SevenNet-0 (machine-learned potential) predicts that MgBeZn₂O₄ (P3m1, No. 156) has a formation energy of -2.0 eV atom⁻¹.
MACE-MPA-0 (machine-learned potential) gives Rb₃SeO₄H (P4̄3m, No. 215) a formation energy of -1.3 eV atom⁻¹.
RPA@r2SCAN predicts that Cu5AuGa2 (I4/mmm) has a formation energy of -0.1 eV atom⁻¹.
PBEsol predicts that Nb₃B₄ (Immm, No. 71) has a formation energy of -0.9 eV atom⁻¹.